Calculated properties

At the PBEsol level, a neutral O vacancy defect (Vac<sub>O</sub>) (site 1 of 3) in Sr<sub>2</sub>LaMn<sub>2</sub>O<sub>7</sub> [I4/mmm] (48-atom supercell, elemental reference states) (remark: doubtful) shows a defect formation energy of 3.99 eV.
According to PBEsol, HfCo<sub>6</sub>Zn<sub>5</sub> [Cmmm] (remark: without LO-TO splitting) has a highest optical phonon frequency at Γ of 275 cm^-1.
At the PBEsol level, Sr<sub>2</sub>MnTeO<sub>6</sub>(100) [I4/m] (slab thickness = 8.4 Å) (remark: not the ground state) shows a total magnetic moment per atom of 0.37 μB/atom.
At the r²SCAN+D3(BJ)-ATM level, a Sb-for-Te substitution (Sb<sub>Te</sub>) in 1T-SiTe<sub>2</sub> [P-3m1] (sublattice concentration 1/36) (remark: doubtful: it includes the strain energy of another functional's geometry) shows an energy of substitution of 0.75 eV.
According to PBEsol, Ni<sub>2</sub>As [Fm-3m] has a DOS within ~0.2 eV of E<sub>F</sub> of 0.870 states/eV per atom and a Fermi velocity averaged over the Fermi surface of 4.322 10⁵ m/s.
At the HSE06 level, the (100) surface of LaPt2B2C [I4/mmm] (9.6 Å film) shows a workfunction of 4.18 eV.
At the HSE12 level, the (010) surface of Ta2NbW3 [Cmmm] (20.4 Å film) shows a workfunction of 4.96 eV.
At the SCAN level, a Ti-for-Cr substitution (Ti<sub>Cr</sub>) in beta-Cr<sub>2</sub>N (sublattice concentration 1/18) shows a DOS within ~0.4 eV of E<sub>F</sub> of 1.002 states/eV per atom.
According to PBEsol, a neutral Cr vacancy defect (Vac<sub>Cr</sub>) in CrPt<sub>6</sub>Au [P4/mmm] (periodic cell with 32 atoms) has a DOS within ~0.4 eV of E<sub>F</sub> of 1.094 states/eV per atom, a spin polarization around the Fermi energy of 21.91 % and a highest spin moment of any atom of 2.104 Bohr magnetons.
According to PET-OMat-S+D3(BJ) (machine-learned potential), a Mo-for-Cu substitution (Mo<sub>Cu</sub>) in chalcopyrite CuGaTe<sub>2</sub> [I-42d] (sublattice concentration 1/16) has an energy of substitution of 2.97 eV.
According to r2SCAN, AuSn<sub>2</sub>Sb(11-20) [R3m] (slab thickness = 6.2 Å) has a mean NN distance of 2.762 Å, a slab thickness between the outermost nuclei of 4.735 Å and a minimum interatomic distance of 2.676 Å.
At the v2-sregTM level, a Se-for-Ni substitution (Se<sub>Ni</sub>) (site 2 of 2) in trilayer nickelate La<sub>4</sub>Ni<sub>3</sub>O<sub>8</sub> (sublattice concentration 1/6) (remark: doubtful) shows a spin polarization around the Fermi energy of 19.59 %.
At the HSEsol level, an Ag-for-Au substitution (Ag<sub>Au</sub>) in Nb<sub>3</sub>Au [P4/mmm] (sublattice concentration 1/8) shows a DOS within ~0.4 eV of E<sub>F</sub> of 0.737 states/eV per atom.
At the HSE06 level, InGa<sub>4</sub>Sb<sub>5</sub>(100) [I-4] (slab thickness = 9.8 Å) shows a theoretical bandgap energy of 1.17 eV.
According to PBEsol, LaPdNiSb<sub>2</sub>(100) [P4/nmm] (slab thickness = 6.8 Å) (remark: doubtful) has a DOS within ~0.2 eV of E<sub>F</sub> of 0.555 states/eV per atom.
According to r2SCAN, Mn<sub>4</sub>Pt<sub>2</sub>CuAg [C222] (remark: not the ground state) has a compression modulus of 132 GPa.
According to PBEsol, a Cd-for-Ga substitution (Cd<sub>Ga</sub>) (next to 12 Fe) in Fe<sub>7</sub>Ga<sub>3</sub> [P-1] (sublattice concentration 1/9) has a DOS within ~0.4 eV of E<sub>F</sub> of 0.739 states/eV per atom, a spin polarization around the Fermi energy of -37.96 %, a net μ<sub>spin</sub> per cell of 46.34 Bohr magnetons and a highest spin moment of any atom of 2.373 Bohr magnetons.
At the r2SCAN level, Na<sub>4</sub>SnSe<sub>4</sub>(001) [P-42<sub>1</sub>c] (slab thickness = 3.6 Å) shows a VBM depth below vacuum of 5.76 eV.
At the BEEF-vdW level, a neutral Au interstitial in CaNi4Au8 [C2/m] (26-atom cell) (remark: doubtful: a label or description may not fit the structure that was computed) shows a DOS within ~0.4 eV of E<sub>F</sub> of 0.672 states/eV per atom.
At the r2SCAN level, Cr<sub>3</sub>N<sub>2</sub> [R-3c] shows a V/N of 9.0 Å^3/atom.
According to HSE06, a free-standing 2D crystal of MoTlOI<sub>4</sub> [C2] (1L nanosheet) (remark: not the ground state) has a VBM depth below vacuum of 6.32 eV.
At the PBEsol level, ScCuSnSe<sub>2</sub>Te [Cmcm] (remark: without LO-TO splitting) shows a highest optical phonon frequency at Γ of 238 cm^-1.
According to HSE06, HgGa<sub>4</sub>P<sub>4</sub>Se(11-20) [R3m] (slab thickness = 5.8 Å) has an E<sub>surf</sub> of 0.68 J/m^2.
According to r²SCAN+rVV10, PtNiAuGa [P4mm] has a DOS within ~0.4 eV of E<sub>F</sub> of 0.365 states/eV per atom.
At the PBEsol level, Mn<sub>3</sub>Zn<sub>2</sub>Ga<sub>2</sub> [C2/m] shows a DOS within ~0.2 eV of E<sub>F</sub> of 0.660 states/eV per atom, a spin polarization around the Fermi energy of -22.09 %, a G<sub>VRH</sub> of 44.74 GPa, a Young's modulus (Voigt–Reuss–Hill average) of 118.5 GPa, a highest spin moment of any atom of 2.806 Bohr magnetons and a Poisson's ratio (Voigt–Reuss–Hill average) of 0.324.
At the r2SCAN level, Mo3RuC2N2 [P-3m1] shows an a of 2.893 Å and a lattice parameter c of 11.18 Å.
At the r2SCAN level, a Ti-for-Al substitution (Ti<sub>Al</sub>) (site 2 of 3) in Al<sub>3</sub>B<sub>5</sub>P<sub>5</sub>As<sub>3</sub> [P3m1] (sublattice concentration 1/9) (remark: doubtful: the moment doesn't fit the electron count, so bands are partly filled on this k-mesh) shows a net μ<sub>spin</sub> per cell of 1.24 Bohr magnetons and a highest spin moment of any atom of 0.566 Bohr magnetons.
At the r2SCAN level, Hf<sub>2</sub>MnIr(110) [P4/mmm] (slab thickness = 6.7 Å) shows a workfunction of 4.11 eV.
At the PET-OMat-S (machine-learned potential) level, a neutral Rh-on-Ge antisite in RhAl6Ge2 [P31m] (54-atom cell, from the pure elements) shows a defect formation energy of -2.47 eV.
At the SevenNet-0 (machine-learned potential) level, a neutral Pd vacancy (14-fold site) in Pd3Ni3Ag2Sn4 [P2/m] (24-atom cell, from the pure elements) shows a defect formation energy of 0.71 eV.
At the r²SCAN+D3(BJ)-ATM level, neutral Ti on the Zn site (Ti<sub>Zn</sub>) in Ti<sub>2</sub>ZnAl [P4/mmm] (32-atom supercell, elemental reference states) shows a defect formation energy of 1.01 eV.
According to r2SCAN, SrO3 [Aea2] has a theoretical bandgap energy of 2.88 eV.